| Compound | Space group | System | Method | Cell volume per atom [A^3/atom] |
|---|---|---|---|---|
| Pt₆GeSi₂ | P31m | at a pressure of 6 GPa | PET-MAD-S 1.6 (machine-learned potential) | 14.6 |
| Pb₄C₃Ge | P-4m2 | at a pressure of 2 GPa | DFT (PBEsol) | 20.9 |